formula; system; functional; remark; ΔG‡ at 25 °C (maximum rise in G from the reactants or any prior minimum) [kJ mol⁻¹]
aqueous W-O scission with HF2⁻ as the etching species (WO2(OH)-OWO2OH cluster for WO3); with 3 more explicit water molecules and 1 mol dm⁻³ etchant, entering group attaches to the metal first, not the most favourable route found; ωB97M-V/SMD//B3LYP-D4; "this method missed its lab check; the metal has fewer neighbors than in many solids, so may react far more easily than its film; the metal may hold too few waters; ωB97M-V's barriers on metals are below measured ones; forms with a further bridge, which can be much lower, were left out"; 39.5